Simulation summary

compound, space group, case, theory, remark, result
Ti2PtAl3, "P6_3/mmc, no. 194", "neutral Ti_{Al} center, 36-atom host supercell", r²SCAN, doubtful, net spin moment of the cell 13.33 μB
MgO, Fm-3m, "Ga substituting for Mg, 1 in 16", MGGAC, -, net spin moment of the cell 0.967 μB; largest spin moment on one atom 0.406 μB
SrMnP, P4/nmm, "Re substituting for Mn, 1 in 8", GGA-PBEsol, doubtful, net spin moment of the cell 11.65 μB
Li8PtO6, "R-3, no. 148", "Mn_{Li} center (12-fold site), with 6.25% manganese", LDA, -, net spin moment of the cell 3.999 μB; largest spin moment on one atom 3.381 μB
BiCrS3, P-1, "Pb substituting for Bi, 1 in 6", r2SCAN+rVV10, "doubtful: the moment doesn't fit the electron count, so bands are partly filled on this k-mesh", net spin moment of the cell 17.33 μB; largest spin moment on one atom 2.942 μB
Li2MnF5, "P-1, no. 2", "Cl_{F} center (next to 2 Li and 2 Mn), 1 in every 20 substituted", GGA-PBEsol, -, net spin moment of the cell 0.000 μB; largest spin moment on one atom 3.282 μB
CaYCuSTe2, "Cmcm, no. 63", "Bi_{Te} center, 1 in every 12 substituted", GGA-PBEsol, doubtful, net spin moment of the cell 0.064 μB; largest spin moment on one atom 0.012 μB
NaLaTl2I6, "R3, no. 146", "Zn_{Na} center, 1 in every 4 substituted", GGA-PBEsol, -, net spin moment of the cell 1 μB; largest spin moment on one atom 0.281 μB
lanthanum diselenide, "Pma2, no. 28", "Sb_{Se} center (site 4 of 4), 1 in every 16 substituted", GGA-PBEsol, doubtful, net spin moment of the cell 0.246 μB; largest spin moment on one atom 0.038 μB
johachidolite CaAlB3O7, -, "Cd_{Al} center, 1 in every 4 substituted", optB88-vdW, -, net spin moment of the cell 1 μB; largest spin moment on one atom 0.209 μB
AlB2P2As, "Cmc2_1, no. 36", "neutral V_{P} center (next to 2 B), 72-atom host supercell", LDA, -, net spin moment of the cell 0.987 μB; largest spin moment on one atom 0.525 μB
ScIn3S6, "P2_1/m, no. 11", "neutral V_{In} center (site 2 of 3), 40-atom host supercell", r²SCAN, doubtful, net spin moment of the cell 1 μB
Sc2InAl3N6, "Pmm2, no. 25", "Cd_{Al} center (site 3 of 3), 1 in every 12 substituted", GGA-PBEsol, "doubtful: the moment doesn't fit the electron count, so bands are partly filled on this k-mesh", net spin moment of the cell 0.778 μB; largest spin moment on one atom 0.121 μB
In2Al2P3As, "Cm, no. 8", "Sn_{As} center, 1 in every 4 substituted", r2SCAN+D3(BJ)-ATM, "doubtful: the moment doesn't fit the electron count, so bands are partly filled on this k-mesh", net spin moment of the cell 0.631 μB; largest spin moment on one atom 0.097 μB
YSc4In3N8, C2/m, "C substituting for N (next to 2 In, 2 Sc and 2 Y), 1 in 16", HSE06, -, net spin moment of the cell 1 μB
La3NbO7, "Cmcm, no. 63", "Ce_{La} center (4-fold site), 1 in every 12 substituted", GGA-PBEsol, "doubtful: the moment doesn't fit the electron count, so bands are partly filled on this k-mesh", net spin moment of the cell 0.823 μB; largest spin moment on one atom 0.716 μB
BeTe, F-43m, "As substituting for Be, 1 in 27", BLYP, doubtful, net spin moment of the cell 0.001 μB; largest spin moment on one atom 0.000 μB
In2PAs, "Pmm2, no. 25", "neutral V_{In} center (site 2 of 5), 32-atom host supercell", GGA-PBEsol, "doubtful: the moment doesn't fit the electron count, so bands are partly filled on this k-mesh", net spin moment of the cell 1.219 μB; largest spin moment on one atom 0.110 μB
SrCaU2O8, "P2/m, no. 10", "Cl_{O} center (site 2 of 4), 1 in every 16 substituted", r²SCAN, -, net spin moment of the cell 1 μB; largest spin moment on one atom 0.514 μB
TiHf2NbO8, "P1, no. 1", "neutral V_{Hf} center (site 2 of 2), 36-atom host supercell", HISS, -, net spin moment of the cell 1 μB; largest spin moment on one atom 0.708 μB
wurtz-stannite Cu2HgSiS4, -, "Sb_{Hg} center, 1 in every 4 substituted", GAM, -, net spin moment of the cell 1 μB; largest spin moment on one atom 0.276 μB
ZnSbI, Cmcm, "neutral I-on-Zn antisite, 30-atom cell", r2SCAN+D4, doubtful, net spin moment of the cell 0.254 μB; largest spin moment on one atom 0.043 μB
TiN3Cl3, P-1, "O substituting for Cl (site 3 of 3), 8.33% O", MGGAC, -, net spin moment of the cell 1.001 μB; largest spin moment on one atom 0.462 μB
orthorhombic potassium niobium oxide, -, "As_{O} center (6-fold site), 1 in every 18 substituted", WC, -, net spin moment of the cell 1 μB; largest spin moment on one atom 0.699 μB
rubidium tetrachloroaurate(III), "C2/c, no. 15", "Se_{Cl} center (4-fold site), 1 in every 24 substituted", GGA-PBEsol, -, net spin moment of the cell 1 μB; largest spin moment on one atom 0.501 μB
wolframite-type magnesium molybdate, "P2/c, no. 13", "Pb_{Mo} center, 1 in every 4 substituted", r²SCAN, -, net spin moment of the cell 2 μB; largest spin moment on one atom 0.766 μB
Rb2CaBr4, "C2/m, no. 12", "Se_{Br} center (next to 2 Ca), 1 in every 20 substituted", r2SCAN+D3(BJ)-ATM, -, net spin moment of the cell 1 μB; largest spin moment on one atom 0.711 μB
barium metasilicate, "P2_12_12_1, no. 19", "Ga_{Si} center, 1 in every 8 substituted", GGA-PBEsol, -, net spin moment of the cell 1 μB; largest spin moment on one atom 0.264 μB
antiferrodistortive strontium titanium oxide, -, "F_{O} center (6-fold site), 1 in every 24 substituted", r²SCAN, "doubtful: the moment doesn't fit the electron count, so bands are partly filled on this k-mesh", net spin moment of the cell 0.625 μB; largest spin moment on one atom 0.089 μB
potassium manganese trichloride, "I4/mcm, no. 140", "neutral V_{K} center, 30-atom host supercell", LDA, doubtful, net spin moment of the cell 0.065 μB; largest spin moment on one atom 4.205 μB
YOCl, R-3m, "S substituting for Cl, 1 in 8", r2SCAN+D3(BJ)-ATM, -, net spin moment of the cell 1 μB
thortveitite (scandium pyrosilicate), -, "Ta_{Sc} center, 1 in every 6 substituted", r2SCAN+rVV10, -, net spin moment of the cell 2 μB; largest spin moment on one atom 0.973 μB